DFT results

Crystal  Symmetry  System  Theory  CBM depth below vacuum [eV]
TiO2  -  (001) film, about 9 Å thick, with S for the outermost O  DFT-LDA  5.33
lithium scandium oxide  P41212  (001) surface plane, 9.9 Å film  GGA-PBEsol  1.58
Sc2GaN3  I4/mmm  (001) surface, 19.7 Å film  BLYP  2.94
AgLiCl2  R-3m  (10-10) surface, 6.5 Å film  GGA-PBEsol  4.63